Computed values

Q: What does PBE0-D3(BJ)//ωB97X-D3(BJ) give for the gas-phase reaction Si(CH3)3(OCH3) + Si(NH2)4 → Si(CH3)3(NH2) + Si(NH2)3(OCH3) (second reactant: a molecular model of an amino group; surface modeled: silicon nitride) (remark: not checked against measurements; part of the path wasn't followed, so the barrier may be higher)?
A: The activation enthalpy at 298 K relative to the separated reactants on the singlet surface is 77.7 kJ/mol.

Q: What does rev-vdW-DF2//r²SCAN+rVV10 give for SiH4 adsorbed on bare Si(111), with adatoms and rest atoms (2×2) (coverage 0.65 per nm², intact) (remark: the same calculation in r2SCAN+rVV10 missed its lab check)?
A: The adsorption energy, negative when adsorption is favourable is -0.27 eV.